Simulation summary

At the DFT (PBEsol) level, w-BN [P63mc] (+2% uniaxial strain along [0001], other dimensions held) shows an elastic strain energy of 7.143 meV per atom and a uniaxial stress (tension positive) of 19.52 GPa.

At the MACE-MPA-0 (machine-learned potential) level, a 2D form of CdSn3O4 (-1% uniaxial strain in its plane, at right angles to a shortest lattice vector) shows an elastic strain energy of 0.664 meV per atom and a uniaxial stress (tension positive) of -0.547 N/m.

According to PET-OMAD-S (machine-learned potential), MgTlH3 [Pm-3m] (+2% biaxial strain in the (110) plane) has an elastic strain energy of 2.303 meV per atom and a mean in-plane stress (negative in compression) of 1.459 GPa.

According to DFT (PBEsol), chalcopyrite copper indium sulfide (+0.75% uniaxial strain along [110]) has an elastic strain energy of 0.203 meV per atom and a uniaxial stress (tension positive) of 0.534 GPa.

According to PET-OMat-S (machine-learned potential), In6AlAs4Sb3 [R3m] (+2% biaxial strain in the (0001) plane) has an elastic strain energy of 6.924 meV per atom and a mean in-plane stress (negative in compression) of 1.730 GPa.

According to PET-OMAD-S (machine-learned potential), NbWMo2 [Pm] (+3% biaxial strain in the (001) plane, other dimensions held) has an elastic strain energy of 44.65 meV per atom and a mean in-plane stress (negative in compression) of 14.10 GPa.

At the PET-OMAD-S (machine-learned potential) level, ScCu3Se3 [R-3] (+1.5% biaxial strain in the (0001) plane) shows an elastic strain energy of 3.578 meV per atom and a mean in-plane stress (negative in compression) of 2.094 GPa.

At the MACE-MPA-0 (machine-learned potential) level, GaAlO3 [R3c] (+1.6% biaxial strain in the (0001) plane) shows an elastic strain energy of 7.130 meV per atom and a mean in-plane stress (negative in compression) of 7.505 GPa.

At the CHGNet 0.3.0+D3(BJ) (machine-learned potential) level, beta-silicon nitride (+1% uniaxial strain along [0001]) shows an elastic strain energy of 1.153 meV per atom and a uniaxial stress (tension positive) of 3.544 GPa.

At the r2SCAN+rVV10 level, 2H-WSe2 [P63/mmc] (-1.2% biaxial strain in the (0001) plane) shows an elastic strain energy of 4.658 meV per atom and a mean in-plane stress (negative in compression) of -3.026 GPa.

According to SevenNet-l3i5 (machine-learned potential), Ba2PCl [R-3m] (+1.5% biaxial strain in the (10-10) plane) has an elastic strain energy of 2.770 meV per atom and a mean in-plane stress (negative in compression) of 0.761 GPa.

According to DFT (PBE), Cu2InGaSe4 [I-4] (-0.75% biaxial strain in the (110) plane) has an elastic strain energy of 0.978 meV per atom and a mean in-plane stress (negative in compression) of -0.789 GPa.

At the GFN1-xTB (tight binding) level, TiO2(B) [C2/m] (+2.4% biaxial strain in the (001) plane) shows an elastic strain energy of 10.29 meV per atom and a mean in-plane stress (negative in compression) of 6.107 GPa.

According to r2SCAN meta-GGA, Cu2S (copper(I) sulfide) [Pn-3m] (-3% biaxial strain in the (001) plane) has an elastic strain energy of 1.075 meV per atom and a mean in-plane stress (negative in compression) of -0.079 GPa.

According to DFT (PBEsol), vacancy-ordered double perovskite cesium hafnium chloride (+3% biaxial strain in the (110) plane, other dimensions held) has an elastic strain energy of 3.227 meV per atom and a mean in-plane stress (negative in compression) of 0.636 GPa.

According to PBE+D3(BJ), Cd2SSe [P3m1] (+2% uniaxial strain along [0001]) has an elastic strain energy of 2.001 meV per atom and a uniaxial stress (tension positive) of 1.248 GPa.